First-principles data

When an O atom (bonded to 2 In and 1 Ga; 3.15 Å from the defect) at interstitial H (charge -1; as a hydroxyl; nearest metals Zn at 2.4 Å, In at 2.7 Å, In at 2.8 Å, In at 2.8 Å and Ga at 3.4 Å) in amorphous In-Ga-Zn-O (In:Ga:Zn = 4:2:3) is calculated with HSE06 on r2SCAN geometries (remark: such values missed their lab check; a learned potential made the glass; it may ionize in a larger cell; metals trap two of the electrons, and in HSE06 such forms are almost never as stable as charge +1; includes a lasting rearrangement of the glass), the C_Q (e²qQ/h) of ¹⁷O is 4.79 MHz.

When the gas-phase ligand exchange Ta(CH3)3Br2 + Al(CH3)3 → Ta(CH3)4Br + Al(CH3)2Br is calculated with CCSD(T)//ωB97X-D3(BJ) (remark: not checked against measurements), the Δ_rH(298 K) is 19.9 kJ mol⁻¹.

When the complex formed by a H interstitial and S replacing O in monoclinic hafnium oxide [P2_1/c, monoclinic] (O site surrounded by 3 Hf atoms averaging 2.08 Å away, m_tot(q = 0) = 1 μB, m_tot(q = -1) = 0 μB) is calculated with DD-r2SCAN (remark: one charge is never the lowest (negative U)), the configuration coordinate displacement ΔQ for the 0/-1 transition is 4.29 amu^½ Å and the maximum atomic displacement between charge states 0 and -1 is 0.56 Å.

When the homogeneous gas-phase ligand metathesis VCl4 + SiH3N(CH3)2 → V(N(CH3)2)Cl3 + SiH3Cl is calculated with PW6B95-D3(BJ)//ωB97X-D3(BJ) (remark: not checked against measurements), the enthalpic barrier at 298 K from infinitely separated reactants along the doublet reaction path is 15.7 kJ mol⁻¹.

We ran B3LYP-D4/C-PCM on the first intermediate in the aqueous cleavage of the Si-O bond of Si(OH)3-OAs(OH)2 (a cluster model of arsenic-doped oxide) by two HF (3 further explicit waters, etchant at 1 mol/L, its parts already together, associative path; at this point: adduct) and found that its Si(central)–O(leaving) bond length is 1.674 Å, its Si–F distance to the incoming group is 1.744 Å and its angle subtended at the central atom by the added group and the leaving group is 91 deg.

We ran TASK on an O vacancy with added 2 H near the interface of SiO2 on Si(001) (model 3) (1.8 Å into the amorphous SiO2 from interface 1) (remark: one site in one model; a metastable level in HSE06; the passivant doesn't stay bonded at the defect; the same calculation in HSE06 missed its lab check) and found that its +2/+1 CTL with respect to the VBM of Si is 0.27 eV.

We ran LAK on r2SCAN geometries on a Zn atom (neighbours O at 1.97, 2.02, 2.13 and 2.24 Å; H at 1.64 Å; nearest metal Zn at 2.57 Å; 1.64 Å from the defect) at interstitial H (charge -1; as H on metal; nearest metals Zn at 1.6 Å, Zn at 1.7 Å, Zn at 2.3 Å, Zn at 2.5 Å and Ga at 2.9 Å) in a-GaZnO (Ga:Zn = 1:2) (remark: such values missed their lab check; a learned potential made the glass; usually not the lowest form at this charge) and found that its QCC C_Q for Zn-67 is -14.7 MHz and its electric field gradient asymmetry parameter is 0.41.

We ran r2SCAN ΔSCF on a Hf atom (bonded to 6 O at 2.02 to 2.34 Å and 1 C at 2.23 Å; bonded to the added C; 3.1 Å into the monoclinic HfO2(010) from the electrode's outer plane) at C on O's site (1.5 Å outside the electrode's outer plane) in a stack of W(110)–monoclinic HfO2(010)–W(110) junction with O added at an areal density of 5.6 nm⁻² (remark: atoms' shifts narrowly missed their lab check; one small model of the interface; the oxide's binding energies are probably too high) and found that its Hf 4f binding energy relative to gas-phase HfF4 (solid referenced to the Fermi level, gas to the vacuum level) is -8.86 eV.

When a Zn atom (bonded to 4 O; 2.57 Å from the defect) at an O vacancy holding two H (charge +2; as one H on metal and a hydroxyl; the missing O was bonded to 2 Ga and 1 Zn; nearest metals Ga at 1.6 Å, Zn at 2.7 Å, Ga at 2.8 Å, Ga at 2.8 Å and Ga at 3.1 Å) in amorphous In-Ga-Zn-O (In:Ga:Zn = 1:2:1) is calculated with r2SCAN (remark: not checked against measurements; a learned potential made the glass; without the cell's charged background, about 0.2 eV higher per unit of positive charge; with the core hole its sign may differ), the Zn 1s BE shift (initial state only) vs. mean Zn BE of the defect-free film is 0.15 eV and the initial-state contribution to the Zn 1s binding energy shift, referenced to the same atom with no defect present is 0.06 eV.

When the complex formed by N replacing O and Hf replacing Y in bixbyite yttrium oxide (charge -1, spin 1/2, on the Y site with 6 O at a mean 2.28 Å, about C1 symmetry, nucleus: Y with 6 O at 2.24 to 2.38 Å, 3.81 Å from the atom with the most spin) is calculated with PBEsol on HSE06 geometries, the Voronoi atomic spin population ρ is 0.116 electrons.

We ran r2SCAN+rVV10//rev-vdW-DF2 on the elementary step Ir(CH2CHCH2)3* → Ir(CH2CHCH2)2(CH2CCH2)* + H* on CO-covered Ir(211) with 7.7 preadsorbed CO per nm² (1.82 nm² surface supercell) (remark: the same calculation in rev-vdW-DF2 missed its lab check on clean surfaces' barriers; any barrier to entering the layer is left out) and found that its saddle-point energy with respect to the gaseous reactant is -2.27 eV.

We ran r2SCAN on interstitial hydrogen in amorphous indium zinc oxide (In:Zn = 1:2) (156-atom supercell, sample 7, E_F at the CBM, referenced to ½H2) (remark: a learned potential made the glass; the activation energy is too high, to judge by measurements; corrected for the glass's own relaxation) and found that its combined formation (lowest) and long-range migration energy, E_f + E_b, in the +1 charge state is -0.44 eV.

When the reaction CH3* + H* → CH4(g) (recombinative desorption) at two bonded surface atoms (Ga-CH3 and Sb-H) on GaAs (110) surface, otherwise clean (surface cell area 1.35 nm²) is calculated with transition-state theory on r2SCAN+rVV10 (remark: this method missed its lab check on barriers), the base-10 logarithm of the barrier-crossing rate constant in s⁻¹ at 400 °C is 4.0, the base-10 logarithm of the barrier-crossing rate constant in s⁻¹ at 550 °C is 5.6 and the base-10 logarithm of the barrier-crossing rate constant in s⁻¹ at 700 °C is 6.7.

We ran HSE06+rVV10 on r2SCAN+rVV10 geometries on Sc adatom on free-standing single-layer hexagonal BN with a four-atom vacancy (one N plus its three nearest neighbours) whose 6 rim atoms are singly H-terminated (remark: not checked against measurements; a lower state that displaces an atom of the sheet isn't counted) and found that its through-plane migration barrier across the sheet from the deepest site is 0.99 eV.

When the etch reaction PdCl2(s) + PEt3(g) → PdCl2(PEt3)(g) of PdCl2 (bulk) [Pnnm] is calculated with HSE06-D3(BJ)//r2SCAN+rVV10 (remark: only r2SCAN+rVV10 has a lab check's verdict), the total reaction energy per atom removed is -0.38 eV.

We ran r2SCAN with a full core hole on an O atom (neighbours Ga at 1.84 Å (which has 4 O), Zn at 1.93 Å (4 O), In at 2.15 Å (5 O)) in amorphous In-Ga-Zn-O (In:Ga:Zn = 1:3:2) (no defects, quench #6, broadening = 1 eV, energy calibrated to expt. ZnO peak) (remark: not checked against measurements; a learned potential made the glass) and found that its O K-edge absorption intensity at the top of peak 1 of 3 (as a cross section) is 1.03 Mb, its σ_abs at O K-edge peak 2 of 3 is 0.61 Mb and its O K-edge XANES intensity at the top of peak 3 of 3 (as a cross section) is 0.38 Mb.

When a Cl atom (bonded to Ti; Cl-Ti 2.24 Å) of intact adsorbed TiCl4 on bare amorphous Al2O3 (coverage 0.90 per nm²) is calculated with HSE06 ΔSCF on r2SCAN+rVV10 geometries (remark: its lab check passed, but had no case like this; one small patch, and a learned potential made the glass; at best metastable, as a reacted form is lower), the Cl 2p3/2 binding energy (referenced to the vacuum level of the adsorbate-free surface, calibrated to one measured line) is 204.79 eV.

When Cd replacing Si in orthorhombic titanium monosilicide (TiSi) [Pnma, orthorhombic] is calculated with optB86b-vdW on r2SCAN geometries (remark: not checked against measurements), the dissolution energy of Cd with elemental bulk Cd and Si as reference states is 2.56 eV.

We ran PBEsol on randomly placed V atoms on Al sites in cubic nickel monoaluminide (NiAl) [Pm-3m, cubic] (24% Al-site defects, equivalent to 11.8 in every 100 lattice sites, spins initialized ferromagnetically) and found that its typical V–V NN distance is 2.74 Å, its typical distance d(V–Al) to the closest Al atom is 2.83 Å, its typical distance d(V–Ni) to the closest Ni atom is 2.44 Å, its typical Al–Al NN distance is 2.83 Å, its typical distance d(Al–Ni) to the closest Ni atom is 2.45 Å and its typical Ni–Ni NN distance is 2.78 Å.

When the complex formed by a Si monovacancy and P replacing Si in tetragonal zirconium silicate (ZrSiO4) [I4_1/amd, tetragonal] (charge 0, Cs symmetry, local vibrational mode: the highest of 2, mainly a stretch of O-O) is calculated with r2SCAN (remark: its lab check passed, but had no case like this), the harmonic vibrational frequency is 1229 cm^-1, the ¹⁸O-labelled mode wavenumber in the harmonic approximation (label replacing the ¹⁶O of the defect) is 1194 cm^-1 and the harmonic wavenumber after ¹⁶O → ¹⁸O isotope substitution at an O site 1.31 Å from the defect O atom is 1194 cm^-1.

We ran rev-vdW-DF2 on *SiHCl3 → *SiCl3 + *H over Rh(100) (remark: not checked against measurements) and found that its Δ_rE for separately adsorbed species is -1.90 eV.

We ran r2SCAN molecular dynamics on one impact of a neutral 25 eV Cl atom on rearranged form of amorphous Si3N4 with F and NH (incident along the normal, on a line that passes 1.77 Å from H 0.7 Å above the top and 1.30 Å from N at the top, slab at 0 K, depths below the host's highest atom, negative above it) (remark: one trajectory, not a mean; a learned potential made the glass) and found that its increase in potential energy at t = 46.8 fs is 11.99 eV, its increase in potential energy at t = 96.7 fs is 15.99 eV, its increase in potential energy at t = 170 fs is 11.96 eV, its increase in potential energy at t = 250.4 fs is 10.06 eV and its increase in potential energy at t = 331.2 fs is 6.30 eV.

When Ca-doped tetragonal (P42/nmc) HfO2 with Ca on 6.25% of cation sites and compensating vacancies on 3.12% of O sites (on a (001) polar-phase template at -2% epitaxial strain, in its own energetically favored orientation, one Hf30Ca2O62 quasirandom configuration) is calculated with r2SCAN+rVV10 (remark: the tetragonal cell is distorted, and is tetragonal only on average), the volume per cation site is 32.50 Å³ and the mean in-plane stress (tensile positive) is -8.2 GPa.

We ran PBEsol ΔSCF on r2SCAN+rVV10 geometries on a Cl atom (in Cl5Si2; bonded to Si; Cl-Si 2.08 Å) of reacted Si2Cl6 (split into Cl5Si2 (on Cu) and Cl (on Cu)) on clean (100) surface of copper (coverage = 0.99/nm2) (remark: not checked against measurements; other products may be lower) and found that its Cl 2p3/2 BE shift (after adding the work function of the surface without adsorbates, reference: Cl attached to Si in Si2Cl6 vapor) is -2.03 eV.